First-principles data

- TlPF6 [R-3]: DFT-r2SCAN net spin moment 0.0 μ_B/atom
- YF3 [P63/mmc]: DFT-r2SCAN net spin moment 0.0 μ_B/atom
- tetragonal Ag2F [I4/mmm]: DFT-r2SCAN net spin moment 0.0 μ_B/atom
- monoclinic TaI4Br [Cc]: r2SCAN+D4 net spin moment 0.0 μ_B/atom
- tetragonal U4BeSi3 [I4/mcm]: DFT-r2SCAN net spin moment 0.0 μ_B/atom
- orthorhombic CeRh2B2 [Fddd]: DFT-r2SCAN (remark: the magnetic order is undecided) net spin moment 0.0 μ_B/atom
- hexagonal La4AsTe3 [P63/mmc]: DFT-r2SCAN net spin moment 0.0 μ_B/atom
- monoclinic Ba2NiCoO6 [C2/m]: r2SCAN+U net spin moment 0.0 μ_B/atom
- triclinic Ca3Pb3Ir2O12 [P1]: DFT-r2SCAN net spin moment 0.0 μ_B/atom
- orthorhombic HoAu4 [Pnma]: DFT-PBE (remark: 4f moments left out) net spin moment 0.0 μ_B/atom
- tetragonal Ir3Si [P4/mmm]: DFT-r2SCAN net spin moment 0.3 μ_B/atom
- orthorhombic CoBeB [Pnma]: DFT-r2SCAN net spin moment 0.0 μ_B/atom
- monoclinic AgCuZr2S4 [C2/m]: DFT-r2SCAN net spin moment 0.0 μ_B/atom
- orthorhombic KAuO2 [Cmce]: DFT-r2SCAN net spin moment 0.0 μ_B/atom
- CaZrSiO5 [P-1]: DFT-r2SCAN net spin moment 0.0 μ_B/atom
- orthorhombic Cs2AgP [Cmcm]: DFT-HSE06 net spin moment 0.0 μ_B/atom
- monoclinic (C2H6O)2(Cl2) [C2/m]: r2SCAN+D4 net spin moment 0.0 μ_B/atom
- trigonal CuNi2Cl7 [P-3]: DFT-r2SCAN net spin moment 0.2 μ_B/atom
- trigonal GdZrTc4 [P-3m1]: DFT-r2SCAN (remark: the magnetic order is undecided) net spin moment 0.0 μ_B/atom
- groutite (MnO(OH)): r2SCAN+U+rVV10 net spin moment 0.0 μ_B/atom
- triclinic LiGeSbO5 [P-1]: DFT-r2SCAN net spin moment 0.0 μ_B/atom
- cubic K2NaBiF6 [Fm-3m]: DFT-r2SCAN net spin moment 0.0 μ_B/atom
- CsRbTeO3 [P63]: DFT-PBE net spin moment 0.0 μ_B/atom
- Cs4ZnSbCl3 [P3m1]: r2SCAN+rVV10 net spin moment 0.0 μ_B/atom
- orthorhombic DyGaSb2 [Cmcm]: DFT-r2SCAN (remark: 4f moments left out) net spin moment 0.0 μ_B/atom
- Yb2InSi2 [P4/mbm]: DFT-r2SCAN net spin moment 0.0 μ_B/atom
- ZrNi2Zn3 [P6/mmm]: DFT-r2SCAN net spin moment 0.0 μ_B/atom
- hexagonal LuAcCl6 [P-6]: r2SCAN+rVV10 net spin moment 0.0 μ_B/atom
- monoclinic NaGdTiGeO6 [P21]: r2SCAN+U net spin moment 0.0 μ_B/atom
- monoclinic KSbSe2 [C2/c]: optB86b-vdW net spin moment 0.0 μ_B/atom
- hexagonal HgSiO2 [P6/mmm]: DFT-r2SCAN net spin moment 0.0 μ_B/atom
- tetragonal LuTaO4 [I41/amd]: DFT-PBE net spin moment 0.0 μ_B/atom